{"formula": "tetragonal Co2P2Y", "sg": "I4/mmm, no. 139", "case": "(100) biaxial strain, ε = -1.6%", "xc": "DFT-PBEsol", "lowest optical phonon at the zone centre (negative if imaginary) [cm⁻¹]": 181.8}
{"formula": "tetragonal MnSnZn", "sg": "P4/nmm, no. 129", "case": "in the unit cell of MgMnSn", "xc": "TM", "magnetic moment [μB/atom]": 1.19}